First-principles data

Task: estimate the r2SCAN result for TbFe4C (space group P6/mmm).
Answer: V/N 13 Å^3/atom